Task: estimate the SevenNet-l3i5 (machine-learned potential) result for orthorhombic W4GeSi7 (Pmm2, orthorhombic).
Answer: bulk modulus 218 GPa